GLLB-SC gives HfZrSn2S8 [C2/m] (+1.2% biaxial strain in the (001) plane) a calculated direct band gap of 1.202 eV.